Calculated properties

When Ba4Co3NiGa8 (space group Cm) is calculated with PET-OMat-S (machine-learned potential), the speed of sound (shear waves, polycrystal) is 1.913 km/s and the Debye temperature from elastic wave velocities is 225.5 K.

We ran EAM (force field) on Co2NiPd5 (space group P2/m) and found that its speed of sound (shear waves, polycrystal) is 2.315 km/s and its Debye temperature from elastic wave velocities is 324.9 K.

We ran PET-OMAD-S (machine-learned potential) on Bi2Ir2STe (space group P2_1) and found that its speed of sound (shear waves, polycrystal) is 2.360 km/s and its Debye temperature from elastic wave velocities is 281.7 K.

When CdZn2STeSe (space group I212121) is calculated with PET-OMat-S (machine-learned potential), the speed of sound (shear waves, polycrystal) is 1.968 km/s and the Debye temperature from elastic wave velocities is 229.0 K.

When Ag2Sn3SiAs6 (space group P1) is calculated with r²SCAN, the speed of sound (shear waves, polycrystal) is 2.092 km/s and the Debye temperature from elastic wave velocities is 234.6 K.

We ran PET-OMat-S (machine-learned potential) on Fe12AlGa3 (space group Imm2) and found that its speed of sound (shear waves, polycrystal) is 2.622 km/s and its Debye temperature from elastic wave velocities is 379.3 K.

When Ca3Ir2Rh6Sr (space group R3m) is calculated with PET-OMAD-S (machine-learned potential), the speed of sound (shear waves, polycrystal) is 2.375 km/s and the Debye temperature from elastic wave velocities is 305.1 K.

We ran PET-OMat-S (machine-learned potential) on Ca8CuNi3 (space group Pm) and found that its speed of sound (shear waves, polycrystal) is 2.253 km/s and its Debye temperature from elastic wave velocities is 243.3 K.

We ran GGA-PBEsol on Mg2MnNi3 (space group P6_3/mmc) and found that its speed of sound (shear waves, polycrystal) is 3.387 km/s and its Debye temperature from elastic wave velocities is 475.6 K.

We ran PET-OMat-S (machine-learned potential) on Be4SbAsN6 (space group Cm) and found that its speed of sound (shear waves, polycrystal) is 5.218 km/s and its Debye temperature from elastic wave velocities is 814.0 K.

We ran GGA-PBEsol on Pb3S5Zn2 (space group C2/m) and found that its speed of sound (shear waves, polycrystal) is 1.686 km/s and its Debye temperature from elastic wave velocities is 193.1 K.

When B4Co3Fe2Ni3 (space group Amm2) is calculated with MACE-MPA-0 (machine-learned potential), the speed of sound (shear waves, polycrystal) is 3.800 km/s and the Debye temperature from elastic wave velocities is 611.4 K.

We ran PET-OMat-S (machine-learned potential) on Ag2Au2Ti7Zr (space group I4mm) and found that its speed of sound (shear waves, polycrystal) is 2.365 km/s and its Debye temperature from elastic wave velocities is 302.0 K.

When Sr2Pt2AlGa3Si2 (space group C2) is calculated with PET-OMat-S (machine-learned potential), the speed of sound (shear waves, polycrystal) is 2.240 km/s and the Debye temperature from elastic wave velocities is 273.9 K.

When P2SeTeY2 (space group P-1) is calculated with PET-MAD-S 1.6 (machine-learned potential), the speed of sound (shear waves, polycrystal) is 2.607 km/s and the Debye temperature from elastic wave velocities is 303.5 K.

When MnRe3Si4Sr4 (space group I-42m) is calculated with PET-OMat-S (machine-learned potential) (remark: not the ground state), the speed of sound (shear waves, polycrystal) is 1.597 km/s and the Debye temperature from elastic wave velocities is 183.9 K.

We ran GGA-PBEsol on Pt5Te (space group C2/m) and found that its speed of sound (shear waves, polycrystal) is 1.415 km/s and its Debye temperature from elastic wave velocities is 189.3 K.

When LaNa2S3TeY (space group Pm) is calculated with PET-OMat-S (machine-learned potential), the speed of sound (shear waves, polycrystal) is 2.218 km/s and the Debye temperature from elastic wave velocities is 245.5 K.

When C8GdY3 (space group Immm) is calculated with MACE-MPA-0 (machine-learned potential), the speed of sound (shear waves, polycrystal) is 2.790 km/s and the Debye temperature from elastic wave velocities is 386.0 K.

When CoFe2Ni2Pd2 (space group Pm) is calculated with EAM (force field), the speed of sound (shear waves, polycrystal) is 2.331 km/s and the Debye temperature from elastic wave velocities is 337.1 K.

We ran PET-OMat-S (machine-learned potential) on MoW3Co2Ni8Cu2 (space group I4/mmm) and found that its speed of sound (shear waves, polycrystal) is 2.194 km/s and its Debye temperature from elastic wave velocities is 321.4 K.

When BiHg4In2SbSr2 (space group Cm) is calculated with PET-OMAD-S (machine-learned potential), the speed of sound (shear waves, polycrystal) is 1.272 km/s and the Debye temperature from elastic wave velocities is 140.4 K.

We ran GGA-PBEsol on AlCu2Ga2Sc (space group Cccm) and found that its speed of sound (shear waves, polycrystal) is 3.297 km/s and its Debye temperature from elastic wave velocities is 440.0 K.

When Al3Au4InTi4 (space group Imm2) is calculated with SevenNet-0 (machine-learned potential), the speed of sound (shear waves, polycrystal) is 1.726 km/s and the Debye temperature from elastic wave velocities is 226.6 K.

We ran GGA-PBEsol on V3CrPt12 (space group Im-3m) and found that its speed of sound (shear waves, polycrystal) is 2.622 km/s and its Debye temperature from elastic wave velocities is 357.9 K.

We ran r²SCAN on AsLa8S3Sb4 (space group C2/m) and found that its speed of sound (shear waves, polycrystal) is 2.506 km/s and its Debye temperature from elastic wave velocities is 263.8 K.

When GeP6Si2Zn3 (space group C2) is calculated with HSE, the speed of sound (shear waves, polycrystal) is 3.918 km/s and the Debye temperature from elastic wave velocities is 481.7 K.

When MoO4Sn (space group I4_1md) is calculated with GGA-PBEsol (remark: not the ground state), the speed of sound (shear waves, polycrystal) is 3.707 km/s and the Debye temperature from elastic wave velocities is 543.5 K.

We ran PET-OMat-S (machine-learned potential) on AlIr3RuTa3 (space group I4/mmm) and found that its speed of sound (shear waves, polycrystal) is 2.400 km/s and its Debye temperature from elastic wave velocities is 321.0 K.

When CuGaSTe (space group Cc) is calculated with GGA-PBEsol, the speed of sound (shear waves, polycrystal) is 2.377 km/s and the Debye temperature from elastic wave velocities is 281.0 K.

We ran MACE-MPA-0 (machine-learned potential) on Co3Ni4RuSi4 (space group Pm) and found that its speed of sound (shear waves, polycrystal) is 2.884 km/s and its Debye temperature from elastic wave velocities is 431.2 K.

We ran SevenNet-0 (machine-learned potential) on AgCu3LiZn4 (space group Imm2) and found that its speed of sound (shear waves, polycrystal) is 1.313 km/s and its Debye temperature from elastic wave velocities is 184.6 K.